C16H13AuCl4N2 [Pc] by r²SCAN+rVV10 -> nitrogen 2p occupation number per atom 3.6, centroid of the occupied N 2p PDOS (E_VBM = 0) -5.11 eV, hydrogen 1s occupation number per atom 0.7, centroid of the occupied H 1s PDOS (E_VBM = 0) -5.75 eV, gold 5d occupation number per atom 9.0, centroid of the occupied Au 5d PDOS (E_VBM = 0) -3.71 eV
In2Cu2Pd3 [C2/m] by r²SCAN -> indium 5p occupation number per atom 2.2, EF-referenced center of mass of the occupied In 5p partial DOS -3.72 eV
C21H14ClNO [P-1] by r²SCAN+rVV10 -> nitrogen 2p occupation number per atom 3.4, centroid of the occupied N 2p PDOS (E_VBM = 0) -5.85 eV, chlorine 3p occupation number per atom 5.1, centroid of the occupied Cl 3p PDOS (E_VBM = 0) -3.25 eV
SnGa2In [Cmcm] by r²SCAN -> indium 5s occupation number per atom 1.3, EF-referenced center of mass of the occupied In 5s partial DOS -4.24 eV, indium 5p occupation number per atom 1.4, EF-referenced center of mass of the occupied In 5p partial DOS -4.29 eV, gallium 4s occupation number per atom 1.3, EF-referenced center of mass of the occupied Ga 4s partial DOS -5.63 eV
AgCs2SbCl6 double perovskite [Fm-3m] by r²SCAN+rVV10 -> antimony 5p occupation number per atom 2.0, chlorine 3p occupation number per atom 5.6, centroid of the occupied Cl 3p PDOS (E_VBM = 0) -3.37 eV
ThLa2LiS5 [Cmc2_1] by r²SCAN -> lanthanum 5d occupation number per atom 1.7, lanthanum 4f occupation number per atom 0.2, EF-referenced center of mass of the occupied La 4f partial DOS -3.21 eV, thorium 6d occupation number per atom 2.5, thorium 5f occupation number per atom 0.6, EF-referenced center of mass of the occupied Th 5f partial DOS -3.55 eV
ZnTlBr3 [P1] by r²SCAN+rVV10 -> thallium 6s occupation number per atom 2.0, centroid of the occupied Tl 6s PDOS (E_VBM = 0) -3.27 eV, thallium 6p occupation number per atom 0.8, zinc 3d occupation number per atom 10, centroid of the occupied Zn 3d PDOS (E_VBM = 0) -5.66 eV, bromine 4p occupation number per atom 5.5
AuSr3LiO6 [R-3c] by r²SCAN -> gold 5d occupation number per atom 8.1, centroid of the occupied Au 5d PDOS (E_VBM = 0) -5.40 eV, oxygen 2p occupation number per atom 5.1, centroid of the occupied O 2p PDOS (E_VBM = 0) -1.55 eV